DFT results

trigonal ordered Mg0.5Zn0.5S0.75Te0.25 (No. 156) (at 2 GPa) was studied in HSE06, where its unit cell dimension a equals 3.994 Å, its lattice parameter c equals 13.22 Å, its crystallographic density Dx equals 3.665 g/cm3, its mean nearest-neighbour distance equals 2.417 Å, its shortest S–neighbor distance in the first coordination shell equals 2.326 Å and its longest S bond length in the first coordination shell equals 2.431 Å.

Within HSE06, tetragonal Cs4TeHI (No. 107) is found to have a unit cell dimension a of 5.800 Å, a lattice parameter c of 20.19 Å, a crystallographic density Dx of 3.849 g/cm3, a mean nearest-neighbour distance of 3.366 Å and an average nearest-neighbor distance for cesium atoms of 3.234 Å.